Task: estimate the DFT-LDA result for a film, in (110) orientation, of PdNi4 (about 8 Å thick ({210} on the underlying cubic axes), with Fe for the outermost Ni).
Answer: density of states N(E) averaged over approximately EF ± 0.2 eV 1.052 states/eV per atom, spin polarization near the Fermi level -61.84 % and maximum spin magnetic moment on a single atom 3.189 μ_B

Task: estimate the r²SCAN result for AgAl(001) (Fd-3m) (8.0 Å film).
Answer: density of states N(E) averaged over approximately EF ± 0.2 eV 0.422 states/eV per atom

Q: What does WC give for Hf6PtP2(10-10) (P-62m) (6.3 Å film)?
A: The density of states N(E) averaged over approximately EF ± 0.2 eV is 1.063 states/eV per atom.

Q: What does HSE give for a film, in (110) orientation, of CaPdBi (about 7 Å thick, with La for the outermost Ca)?
A: The density of states N(E) averaged over approximately EF ± 0.2 eV is 0.511 states/eV per atom.

Task: estimate the r²SCAN result for a film, in (010) orientation, of Al2Cu (about 8 Å thick ({110} on the underlying cubic axes), with Ru for the outermost Cu) (remark: doubtful).
Answer: density of states N(E) averaged over approximately EF ± 0.2 eV 0.347 states/eV per atom

Q: What does HISS+SOC give for BaSrF2 (R-3m)?
A: The density of states N(E) averaged over approximately EF ± 0.2 eV is 0.186 states/eV per atom and the mean carrier speed at the Fermi energy is 3.154 10⁵ m/s.

Q: What does optPBE-vdW give for the (101) surface of Hf4SnGe (P4/mcc) (4.2 Å film)?
A: The density of states N(E) averaged over approximately EF ± 0.2 eV is 1.271 states/eV per atom.

Task: estimate the HSE result for Nb5In (P4/mmm).
Answer: density of states N(E) averaged over approximately EF ± 0.2 eV 0.636 states/eV per atom